Calculated properties

Within Boltzmann equation in PET-MAD, on a structure that the potential relaxed and DFT didn't, NbVO5 (P4/n) (temperature: 600) is found to have a fractional contribution of the wave-like channel to κph at T = 600 K from the BTE using a machine-learning potential (MLP) of 21 %, a four-phonon scattering fraction for heat-carrying phonons at 600 K (BTE, MLIP) of 16 % and a MLIP-BTE mean free path Λ50 at 50% thermal conductivity accumulation at 600 K of 7.4 nm.
Within Boltzmann equation in PET-MAD, on a structure that the potential relaxed and DFT didn't, β-Y2Si2O7 (#12) (temperature: 600) is found to have a fractional contribution of the wave-like channel to κph at T = 600 K from the BTE using a machine-learning potential (MLP) of 11 %, a four-phonon scattering fraction for heat-carrying phonons at 600 K (BTE, MLIP) of 17 % and a MLIP-BTE mean free path Λ50 at 50% thermal conductivity accumulation at 600 K of 14.4 nm.